Q: What does r²SCAN+rVV10 give for TaSiAs in P4/nmm?
A: The B_0 is 174 GPa.

Task: estimate the r²SCAN+U result for La7Ni8ScO16(O2)8 in No. 1.
Answer: density 5.48 g/cc

Q: What does r²SCAN+rVV10 give for LiAl5As4Se2 in No. 26?
A: The density is 3.64 g/cc, the decomposition energy ΔE_d (compound minus competing phases) is 8 meV/atom and the cohesion energy is 3.98 eV atom⁻¹.

Task: estimate the HSE06 result for GdY2Sc3O6(O2)3 in No. 8.
Answer: computed E_g^dir 4.47 eV